DFT results

We ran rev-vdW-DF2 on an ordered monolayer of the thiol C11H24OS (R-SH → RS* + H*, R = 11-hydroxyundecyl, H* on a surface anion) on bare wurtzite ZnO(10-10) (2.98 molecules per nm², 1 per cell) (remark: this kind of calculation missed its lab check; such tilts were far too large) and found that its tilt of the tails from the surface normal is 60 degrees. When an ordered monolayer of the amine C8H19N (R-NH2 → RNH2*, R = octyl) on bare tetragonal SrTiO3(001), TiO2-ended (3.3 molecules per nm², 1 per cell) is calculated with rev-vdW-DF2 (remark: this kind of calculation missed its lab check; such tilts were far too large), the tilt of the tails from the surface normal is 55 degrees. When an ordered monolayer of the phosphonic acid C10H6F17O3P (R-PO(OH)2 → RPO3* + H2, R = 1H,1H,2H,2H-perfluorodecyl) on pristine (110) face of NiAl (2.89 molecules per nm², 1 per cell) is calculated with rev-vdW-DF2 (remark: this kind of calculation missed its lab check; such tilts were far too large), the tilt of the tails from the surface normal is 48 degrees. When an ordered monolayer of the amine C18H39N (R-NH2 → RNH2*, R = octadecyl) on β-Mo2N, clean (001) surface (5.54 molecules per nm², 1 per cell) is calculated with rev-vdW-DF2 (remark: this kind of calculation missed its lab check; r2SCAN+rVV10's magnetism here may be an artefact; such tilts were far too large), the tilt of the tails from the surface normal is 22 degrees. We ran rev-vdW-DF2 on an ordered monolayer of the thiol C4H10S (R-SH → RS* + H*, R = butyl, H* on a surface anion) on bare β-Ga2O3(010) (1.46 molecules per nm², 1 per cell) (remark: this kind of calculation missed its lab check; such tilts were far too large) and found that its tilt of the tails from the surface normal is 76 degrees. When an ordered monolayer of the thiol C10H5F17S (R-SH → RS* + ½ H2, R = 1H,1H,2H,2H-perfluorodecyl) on bare θ-TaN(0001), ending in Ta (2.69 molecules per nm², 1 per cell) is calculated with rev-vdW-DF2 (remark: this kind of calculation missed its lab check; such tilts were far too large), the tilt of the tails from the surface normal is 50 degrees. We ran rev-vdW-DF2 on an ordered monolayer of the phosphonic acid C10H6F17O3P (R-PO(OH)2 → RPO3* + H2, R = 1H,1H,2H,2H-perfluorodecyl) on unmodified cobalt (0001) (3.17 molecules per nm², 1 per cell) (remark: this kind of calculation missed its lab check; such tilts were far too large) and found that its tilt of the tails from the surface normal is 42 degrees.